Q: What does r²SCAN give for a (001)-oriented surface of Cs3AsTe4 (Pnma)?
A: The surface energy σ is 0.16 J m-2.

Task: estimate the r²SCAN result for Ti6CuAg2 (I4/mmm).
Answer: computed VBM–CBM gap 0.00 eV

Q: What does r²SCAN give for a (01-12)-oriented surface of alpha-GeTe?
A: The surface energy σ is 0.22 J m-2.

Q: What does HSE give for Be4Sb2SiTe3 (I-4m2)?
A: The computed smallest direct band-gap energy Eg,dir is 1.63 eV.

Q: What does r²SCAN give for a (221)-oriented surface of Fe3Sn (Pm-3m)?
A: The WF is 4.37 eV.

Task: estimate the r²SCAN+U+rVV10 result for KCoO2 (Pbca).
Answer: formation enthalpy -1.39 eV atom⁻¹

Task: estimate the r²SCAN result for TlInS2 (R-3m).
Answer: bulk modulus B 54 GPa

Task: estimate the r²SCAN+U+rVV10 result for LuCuO3 (Pnma).
Answer: magnetization M 0.00 μB per atom

Q: What does r²SCAN+rVV10 give for HgCdAsBr (Pmc21)?
A: The average electron effective mass is 0.23 m₀.

Task: estimate the r²SCAN result for Ta5NbC3 (P31m).
Answer: bulk modulus B 267 GPa

Task: estimate the r²SCAN result for AcPtSb (P63/mmc).
Answer: formation enthalpy -1.32 eV atom⁻¹

Task: estimate the r²SCAN+rVV10 result for a (310)-oriented surface of Zn2Sn2As3P (C2).
Answer: surface energy σ 0.91 J m-2